First-principles data

[hybrid DFT (HSE06)] Pt3Ni3Mg2 (Pmmm), with the lattice vectors of Pt3Ni3Zn2: calculated band gap = 0.0 eV